{"compound": "trigonal Ti-Mo compound Ti5Mo", "space_group": "P-3m1", "method": "r2SCAN", "resistivity times mean free path, ρλ (along c) [10⁻¹⁶ Ω m²]": 7.387}
{"compound": "trigonal Ga3Al2BAs6", "space_group": "P3m1", "system": "-0.8% isotropic strain within the (0001) plane", "method": "PBEsol", "remark": "doubtful: the gap is so narrow that the bands may be crossed or inverted", "calculated smallest direct gap [eV]": 0.090}
{"compound": "rhombohedral Sb2InGaS6", "space_group": "R3", "method": "HSE06", "hole mass (harmonic mean over directions) [m_e]": 0.694}
{"compound": "Y2ScGaN4", "space_group": "R3m", "method": "PBEsol", "volume [Å³ per atom]": 12}
{"compound": "tetragonal potassium titanium tungsten nitride K2TiWN4", "space_group": "I-4", "method": "PBEsol", "hole mass (harmonic mean over directions) [m_e]": 0.869, "shear modulus (Hill average) [GPa]": 27.73, "Young's modulus (Hill average) [GPa]": 71.86, "elastic constant C11 [GPa]": 117.3, "elastic constant C12 [GPa]": 24.84, "elastic constant C13 [GPa]": 42.75}
{"compound": "CoN", "space_group": "F-43m", "system": "-4.5% uniaxial strain along [110], other dimensions held", "method": "HSE06", "remark": "without LO-TO splitting", "highest zone-center phonon [cm⁻¹]": 749}
{"compound": "triclinic ordered SrSe0.5S2.5", "space_group": "P1", "method": "PBEsol", "hole mass (harmonic mean over directions) [m_e]": 0.529, "shear modulus (Hill average) [GPa]": 13.07, "Young's modulus (Hill average) [GPa]": 34.96, "highest zone-centre vibration of the computed cell [cm⁻¹]": 463.2, "energy of mixing from SrSe3 and SrS3 in the Pc structure [meV/atom]": -2.612, "Poisson's ratio (Hill average)": 0.337}
{"compound": "YNiCdSi2", "space_group": "I-4m2", "method": "HSE06", "volume [Å³ per atom]": 17}
{"compound": "orthorhombic La-Co-Ni-Cu compound La2CoNi5Cu4", "space_group": "Cmmm", "method": "HSE06", "spin polarisation near the Fermi level [%]": 9.27, "largest spin moment on one atom [μB]": 1.900}
{"compound": "hexagonal ruthenium monoboride", "space_group": "P6_3/mmc", "method": "r2SCAN", "phonon-limited resistivity at 300 K [μΩ cm]": 9}
{"compound": "Ga2Al3Sb5", "space_group": "I-4m2", "method": "HISS", "volume [Å³ per atom]": 29}
{"compound": "cubic tungsten triselenide", "space_group": "Im-3", "method": "PBEsol", "remark": "without LO-TO splitting", "highest zone-center phonon [cm⁻¹]": 273}
{"compound": "trigonal Ba3Se2Te", "space_group": "P-3m1", "method": "LDA", "remark": "without LO-TO splitting", "highest zone-center phonon [cm⁻¹]": 151}
{"compound": "trigonal NaGeSb", "space_group": "P3m1", "method": "LDA", "formation energy [eV per atom]": -0.2}
{"compound": "monoclinic Ag2VPO6", "space_group": "C2/m", "system": "at 6 GPa", "method": "r2SCAN-L", "calculated smallest direct gap [eV]": 1.845}
{"compound": "vacancy-ordered double perovskite Cs2TeBr6", "space_group": "Fm-3m", "method": "PBEsol+SOC", "electron effective mass [electron masses]": 0.47}